First-principles data

crystal & space group & system & theory & remark & result \\
\hline
Fe$_2$Pt$_2$Ni$_3$ & C2/m, #12 & (100) face, film 8.1 angstroms in thickness & MACE-MPA-0 (machine-learned potential) & - & surface energy 2.32 J/m² \\
LaRu$_2$Ge$_2$ & I4/mmm, #139 & - & PET-OMat-S (machine-learned potential) & - & volume 19.1 Å³ per atom \\
Ge & P4$_2$/mnm, #136 & neutral vacancy (site 1 of 2), 48-site supercell, all Δμ = 0 relative to the elemental phases & HSE06 & doubtful: it includes the strain energy of another functional's geometry & formation energy 3.73 eV \\
AgCd$_2$GaO$_4$ & I$\bar{4}$2m, #121 & (100) face, film 5.1 angstroms in thickness & HSE06 & - & theoretical band gap 2.11 eV \\
MnPt$_{14}$Pd & P4/mmm, #123 & neutral Pd antisite on the Pt site (site 2 of 5), 32-site supercell, all Δμ = 0 relative to the elemental phases & r2SCAN & - & formation energy -0.28 eV \\
CaYIr$_4$ & F$\bar{4}$3m, #216 & neutral Ir antisite on the Y site, supercell of 24 atoms & HSE06 & - & density of states within about 0.4 eV of the Fermi level 0.500 states/eV per atom \\
half-Heusler ZrIrAs & - & (110) face, film 17.2 angstroms in thickness & HSE06 & doubtful: it includes the strain energy of another functional's geometry & surface energy 1.87 J/m² \\
SrCa2Ga & P4/mmm & (110) surface, 7.9 Å film & PBEsol & - & density of states within about 0.2 eV of the Fermi level 0.959 states/eV per atom \\